Q: What does r²SCAN+rVV10 give for the band of the O-H stretch of weakly hydrogen-bonded OH bonded to two Zn (one mode per cell) at the reacting site before the step O-SiH3* + H2O → O-SiH2(OH)* + H2 (earlier: SiH3(NiPr2) binds at O-H and loses NiPr2 as HNiPr2) on amorphous InGaZnO4 with 6.9 OH per nm² (1.2 nm² cell) (remark: such values missed their lab check in r2SCAN+rVV10; one small patch, and a learned potential made the glass)?
A: The harmonic frequency ω is 3694 cm⁻¹ and the harmonic wavenumber after deuteration (H → D) is 2689 cm⁻¹.